According to PBEsol, the CdMgSeTe(11-20) surface in R3m (6.6 Å thick layer) has a surface energy of 0.4 J/m2.
According to PBEsol, the (100) surface of BaAl2Sn2 in I4/mmm (4.7 Å film) has a surface energy of 0.7 J/m2.
According to LDA, the (100) surface of theta-Al2O3 in C2/m (22.9 Å film) (remark: doubtful: it includes the strain energy of another functional's geometry) has a surface energy of 1.0 J/m2. Experiment gives Al2O3 (phase not stated) a mean surface energy of 0.905 J/m² (polycrystal).
At the PBEsol level, the NbZr2Hf2N5(110) surface in I4mm (4.5 Å thick layer) shows a surface energy of 1.6 J/m2.